Formula & Symmetry & System & Functional & Remark & Result \\
\hline
amorphous In-Ga-Zn-O (In:Ga:Zn = 2:1:3) & - & Ga atom (with a share of the trapped electrons; neighbours O at 1.85, 1.93 and 1.98 Å; nearest metal Ga at 2.41 Å; 4.66 Å from the defect) at interstitial H (charge -1; as a hydroxyl; nearest metals Ga at 2.4 Å, Zn at 2.5 Å, Zn at 2.5 Å, In at 2.5 Å and Zn at 2.6 Å) & LAK on r2SCAN geometries & such values missed their lab check; a learned potential made the glass; it may ionize in a larger cell; metals trap two of the electrons, and in HSE06 such forms are almost never as stable as charge +1; includes a lasting rearrangement of the glass & nuclear quadrupole coupling constant C_Q of ⁷¹Ga -34.0 MHz; η$_Q$ 0.33 \\
Pca2₁ ZrO$_2$ with 12.5% Gd on cation sites and 6.25% F on anion sites & - & cell and ions relaxed to zero stress, single Zr$_{28}$Gd$_4$O$_{60}$F$_4$ SQS cell, single-domain state, 1 along the long axis, 3 along P measured from the fluorite phase & r2SCAN+rVV10 & not checked against measurements & piezoelectric tensor component e$_{33}$ -1.43 C/m²; piezoelectric tensor component e$_{31}$ -1.34 C/m²; piezoelectric tensor component e$_{32}$ -1.49 C/m²; piezoelectric tensor component e$_{15}$ -0.18 C/m²; piezoelectric tensor component e$_{24}$ 0.67 C/m² \\
nickel disilicide (NiSi$_2$) & Fm$\bar{3}$m & free-standing [110] nanowire (d = 1.66 nm), 63-atom Ni$_{21}$Si$_{42}$ repeat unit & DFT (r2SCAN) & - & mean change in bond length after relaxation, relative to the as-cut structure -1.0 %; largest center-to-center distance between atoms across the nanowire 15.4 Å \\
zinc-blende GaAs & F-43m & vacancy on As's site, charge +1 & hybrid DFT (HSE06) & a lower structure may have been missed; this charge state may not be the stable one & distance of the 2 nearest-neighbour Ga atoms from the vacant lattice site 2.04 Å; Ga–vacancy separation for the 3rd to 4th closest Ga atoms 2.89 Å \\
Mo(NH$_2$)I$_3$* → Mo(NH)I$_3$* + H* on the Mo/N-terminated β-Mo$_2$N(001) surface & - & - & harmonic transition-state theory on r2SCAN+rVV10//rev-vdW-DF2 & the same calculation in rev-vdW-DF2 missed its lab check on barriers; the program warned about an electronic state; close to its periodic image, so may depend on the cell's size; may include the slab's own magnetism & log10(k$_f$/s⁻¹) at 200 °C 0.0; log10(k$_f$/s⁻¹) at 300 °C 2.4; log10(k$_f$/s⁻¹) at 400 °C 4.1 \\
(001) face of bare monoclinic HfO$_2$ & - & ordered monolayer of the thiol C18H38S (R-SH → RS* + H*, R = octadecyl, H* on a surface anion) & BEEF-vdW on rev-vdW-DF2 geometries & not checked against measurements; a small difference, which magnifies errors; at one density or more, includes a rearrangement of the surface & reaction energy ΔE$_r$ per molecule inserted into the monolayer (from 2.53 to 3.79 molecules/nm², negative if downhill) -1.9 eV \\
monoclinic (P21/c) HfO2 with Y on 6.25% of the cation sites, Sc on 6.25% of the cation sites and compensating vacancies on 3.12% of the O sites & - & stress-free, one quasi-random Hf28Y2Sc2O62 cell & hybrid DFT (HSE06) & not checked against measurements & shortest cell edge in the pseudocubic setting 5.161 Å; intermediate pseudocubic lattice parameter 5.178 Å; longest cell edge in the pseudocubic setting 5.307 Å \\
dissociation of adsorbed CH$_2$CHCH$_2$ into adsorbed CH$_2$CHCH and H on Co(0001) & - & - & harmonic transition-state theory on RPBE//rev-vdW-DF2 & - & log10(k$_f$/s⁻¹) at 200 °C 7.8; log10(k$_f$/s⁻¹) at 300 °C 8.7; log10(k$_f$/s⁻¹) at 400 °C 9.4; common logarithm of the rate constant of the back reaction in s⁻¹ per site, at 300 °C and unit coverages 8.7 \\
gaseous GaCl(OEt)⁻ & - & singlet, anion of: chloro(ethoxo)gallium & ωB97X-D3(BJ) & - & zero-point vibrational energy (ZPVE) 1.917 eV \\
aqueous conversion of [FeCl(OH)(H2O)4]⁺ (octahedral, sextet) to [FeCl(OH)(H2O)3]⁺ (trigonal bipyramidal, sextet) & - & balanced with H2O(l) & r2SCAN-D4/SMD//B3LYP-D4 with no outer waters & not checked against measurements & standard Gibbs energy change at 25 °C 11.8 kJ mol⁻¹ \\
amorphous silicon oxyfluoride (SiOF) whose F atomic fraction is 7% (represented by Si$_{36}$F$_8$O$_{68}$) & - & reaction Si-F + HF → Si-F + HF of one molecule with one Si-F bond, at one 1.58 Å bond picked for a low transition state, with the attacked Si bonded to F at 1.58, O at 1.60, O at 1.61 and O at 1.61 Å, and the leaving F to Si at 1.58 Å, the 2nd of 2 such & r2SCAN on r2SCAN+rVV10 geometries & not checked against measurements; the glass is a bond-switching model & energy of the unreacted molecule adjacent to the bond vs. the isolated molecule and guest-free glass -0.33 eV \\
formation of solid Ir and gaseous 4 POF$_3$ + 9/2 N$_2$ + 1/2 H$_2$O from gas-phase IrH(PF$_3$)$_4$ + 9/2 N$_2$O & - & - & optB88-vdW//rev-vdW-DF2 & this method missed its lab check, putting depositions too far uphill & ΔE$_{elec}$ of reaction -11.89 eV; free energy of reaction, ΔG$_r$, at 200 °C and a partial pressure of 1 bar for each gas -14.43 eV; free energy of reaction, ΔG$_r$, at 300 °C and a partial pressure of 1 bar for each gas -14.92 eV; free energy of reaction, ΔG$_r$, at 400 °C and a partial pressure of 1 bar for each gas -15.40 eV \\
amorphous In-Ga-Zn-O (In:Ga:Zn = 1:3:6) & - & O atom (bonded to 2 Ga and 1 Zn; to 3 Ga and 1 Zn without the defect; 2.46 Å from the defect) at an O vacancy holding one H (charge -1; as H on metal; the missing O was bonded to 2 Ga and 1 Zn; nearest metals Ga at 1.8 Å, Zn at 2.0 Å, Ga at 2.4 Å, Zn at 2.5 Å and Zn at 3.1 Å) & LAK on r2SCAN geometries & such values missed their lab check; a learned potential made the glass; it may ionize in a larger cell; metals trap two of the electrons, and in HSE06 such forms are almost never as stable as charge +1; the sign means little, as η is near 1 & C_Q(¹⁷O) -2.72 MHz \\
Cl substituting for Si at the Σ5 (310)[001] symmetric tilt grain boundary in fluorite CoSi2 & - & areal solute density 1.12 atoms/nm² & DFT (r2SCAN) & a lower structure may exist & smallest distance between an chlorine atom and any cobalt atom 2.17 Å; smallest distance between an chlorine atom and any silicon atom 2.38 Å; Cl solute Bader net charge -0.77 e; Δδ$_n$ (normal expansion, relative to clean GB) 0.03 Å \\
β-silicon nitride & - & $\mathrm{Mg_{Si}}$–$\mathrm{V_{N}}$ pair, N site with Si coordination number 3 and average bond distance 1.74 Å, supercell moment 1 μB for charge -2, 0 μB for charge -3 & hybrid DFT (HSE06) & the pair isn't bound at some charges & ε(-2/-3) − E$_v$ 4.84 eV; E$_c$ − ε(-2/-3) 0.92 eV \\
the aqueous equilibrium [Co(CH2N5)(H2O)5]⁺ ⇌ [Co(CH2N5)(OH)(H2O)3] + H2O + H⁺ & - & ligand, in any protonation state: 5-aminotetrazolate & r2SCAN-D4/SMD//B3LYP-D4 with 12 explicit outer waters & the same calculation in ωB97M-V/SMD missed its lab check; the method's mean absolute error on like measurements is 2.6 log units & negative base-10 logarithm of the acid dissociation constant at 25 °C 8.9 \\
amorphous SiO$_2$ surface bearing 4.1 OH groups per nm² & - & bis(ethylbenzene)molybdenum adsorbed on a full inhibitor layer of bis(dimethylamino)dimethylsilane (bound by SiMe2(NMe2)2 + H* → SiC4H12N* + C2H7N; 2.1 per nm²), cell footprint 1.45 nm² & transition-state theory on optB88-vdW//r2SCAN+rVV10 & not checked against measurements; one patch of a glass that a learned potential made; the slab has a lower form; with estimated vibrations & Arrhenius E$_{des}$ for intact molecular desorption at 250 °C 0.95 eV; 150 °C rate constant for desorption as the intact molecule, as log10(k/s⁻¹) 7.1; 250 °C rate constant for desorption as the intact molecule, as log10(k/s⁻¹) 9.3; 350 °C rate constant for desorption as the intact molecule, as log10(k/s⁻¹) 10.8 \\
amorphous In-Ga-Zn oxide (In:Ga:Zn = 3:1:2) & - & O atom (bonded to 3 Ga and 1 Zn; to 1 In and 2 Ga without the defect; 2.58 Å from the defect) at an O vacancy holding two H (charge 0; as two H on metals; the missing O was bonded to 1 In, 1 Ga and 2 Zn; nearest metals Zn at 1.9 Å, Ga at 1.9 Å, Zn at 2.2 Å, In at 2.8 Å and Ga at 3.4 Å) & DFT (r2SCAN) & not checked against measurements; a learned potential made the glass; with the core hole its sign may differ & initial-state O 1s core-level shift (CLS) from the mean O binding energy in the defect-free film 0.13 eV; initial-state chemical shift of the O 1s XPS binding energy from the same atom's defect-free value -0.34 eV \\
gaseous RhCp2⁺ & - & singlet, cation of: bis(cyclopentadienyl)rhodium & ωB97X-D3(BJ) & - & Rh partial atomic charge (Hirshfeld) 0.46 e; Hirshfeld charge per Cp ligand 0.27 e \\
ruthenium aluminide (RuAl) & Pm$\bar{3}$m & $\mathrm{H_{i}}$ center, ground-state configuration, H adjacent to 2 Ru and 2 Al & DFT (r2SCAN) & rough, from a coarse k-mesh & trace of the relaxation volume tensor 3.1 Å³ \\
surface reaction CCCCC(a) → CCC(a) + C2(a) over Si-terminated PtSi(011) (axes b < a < c) & - & - & harmonic transition-state theory on RPBE//rev-vdW-DF2 & the surface itself rearranges; a much lower path may exist & common logarithm of the rate constant of the back reaction in s⁻¹ per site, at 300 °C and unit coverages 0.4 \\
pristine Ru(0001) & - & (cyclopentadienyl)tris(dimethylamido)hafnium adsorbed on a full inhibitor layer of thiophene (bound by thiophene → C4H4S*; 2.5 per nm²), cell footprint 1.57 nm² & r2SCAN+rVV10 & - & minimum H(molecule)–S(inhibitor) distance 2.81 Å; z(Hf, precursor) − z(top heavy atom, undisturbed layer) 3.2 Å; net Bader charge on the adsorbed molecule -0.03 e \\
anosovite-type tantalum(V) nitride & - & $\mathrm{Ru_{Ta}}$ center, 8f site, 6-fold N coordination, ⟨d⟩ = 2.09 Å & DD-RSH-CAM & less sure for a partly filled d or f shell & ε(+3/0) − E$_v$ 0.96 eV; E$_c$ − ε(+3/0) 1.34 eV; acceptor ionization energy (0/-1) 1.28 eV; E$_c$ − ε(0/-1) 1.02 eV; ε(-1/-2) − E$_v$ 1.58 eV; E$_c$ − ε(-1/-2) 0.72 eV \\
H/Si(110) (1 H on each first-layer Si) & - & reaction Si-H* + B2H6 → Si-B2H5* + H2, at a gas pressure of 10 Pa, in a 1.25 nm² simulation cell & transition-state theory on r2SCAN+rVV10 & this method missed its lab check on sticking probabilities; a lower path may exist & Arrhenius parameter E$_a$ for the rate constant from the adsorbed state at 250 °C 1.62 eV; lg(A/s⁻¹) for the forward reaction of the adsorbed reactant, T = 250 °C 11.6; decadic logarithm of the rate coefficient in s⁻¹ for reaction out of the adsorbed state at 250 °C -4.0; log10(k_−1/s⁻¹) for the reverse step at 250 °C 8.6; log10 of the reactive sticking coefficient at 250 °C -17.5 \\